Computed values

Q: What does HSE give for orthorhombic Ca2BiInS5 (Cmc2_1, orthorhombic)?
A: The volume is 24 Å³/atom.

Task: estimate the PBE0-1/3 result for rhombohedral NaBe2Zn2P3 (R-3m, rhombohedral) (R-3m ordering, 100% unlike pairs) (remark: doubtful: it includes the strain energy of another functional's geometry).
Answer: energy relative to the R-3m order with 67% unlike pairs -22.49 meV/atom

Q: What does PBE0 give for triclinic C16H11N3 (P-1, triclinic) (under an applied pressure of 3 GPa)?
A: The computed band gap is 3.0 eV.

Q: What does GGA-PBEsol give for rhombohedral NbW6Al (R-3m, rhombohedral)?
A: The computed band gap is 0.0 eV.